Calculated properties

## WMo2Si6 (C222, orthorhombic), -1.5% biaxial strain in the (010) plane
DFT-PBEsol results
longest center-to-vertex distance in the W coordination polyhedron: 2.683 Å
strain perpendicular to the (010) plane: 0.803 %

## ordered Hf0.5Ti0.5NbSi2 (Pm, monoclinic)
DFT-PBEsol results
DOS within ~0.2 eV of EF: 0.487 states/eV per atom

## MgAl (R-3m, rhombohedral), -3% uniaxial strain along [1-100]
DFT-PBE results
V/N: 19 Å^3/atom

## Ba3CoGe5O14 (P321, trigonal)
PBE+U results
net magnetic moment μ: 0.1 μB/atom

## Ca2TiNbO6 (P4/mmm, tetragonal), on the lattice of Pb2TiNbO6
DFT-PBEsol results
calculated VBM–CBM gap: 0.0 eV

## ordered Mg0.5Zn0.5O (R-3m, rhombohedral)
r2SCAN+D3(BJ) results
remark: doubtful: it includes the strain energy of another functional's geometry
relative energy vs. the Pmm2 polymorph: -44.58 meV atom⁻¹

## ordered Ta0.4Nb0.6N (C2/m, monoclinic)
DFT (LDA) results
remark: doubtful: it includes the strain energy of another functional's geometry
E_form: -1.4 eV/atom

## BiSb3S2Te4 (Cm)
PET-MAD-S 1.6+D3(BJ) (machine-learned potential) results
E_form: -0.2 eV/atom

## VNbCN (P-6m2, hexagonal)
DFT-PBEsol results
DOS within ~0.2 eV of EF: 0.507 states/eV per atom
average Fermi velocity: 4.763 10⁵ m/s
VRH shear modulus G: 102.3 GPa
Young's modulus (Voigt–Reuss–Hill average): 271.8 GPa
Voigt-Reuss-Hill Poisson ratio ν_VRH: 0.329
isotropic aggregate VP: 8.047 km/s

## ordered GaTe0.25Se0.75 (P3m1, trigonal), +0.5% uniaxial strain along [0001]
DFT-PBEsol results
hole effective mass mh* harmonically averaged over directions: 0.137 m₀

## Nb2O5 (I4/mmm, tetragonal)
DFT-r2SCAN results
calculated VBM–CBM gap: 1.4 eV
experimental value: Nb2O5 (phase not stated): band gap 3.48 eV

## PtPdAu2 (P2/m, monoclinic), -1.5% uniaxial strain along [100]
DFT (LDA) results
remark: doubtful: the average over energy may be far from the value at the Fermi level itself, and can even change the other way
DOS within ~0.4 eV of EF: 0.620 states/eV per atom

## ordered AlSe0.5S0.5 (R3m, rhombohedral), at 6 GPa
optB88-vdW results
calculated VBM–CBM gap: 1.0 eV

## C2Si (P3m1), -3.6% biaxial strain in the (0001) plane
non-SCC DFTB (tight binding) results
V/N: 9 Å^3/atom

## Li6MgCl8 Suzuki phase
DFT-PBEsol results
V/N: 18 Å^3/atom

## Sr2TiRuO6 (P4/mmm, tetragonal), -2.25% biaxial strain in the (001) plane
DFT-PBEsol results
remark: doubtful
net magnetic moment μ: 0.1 μB/atom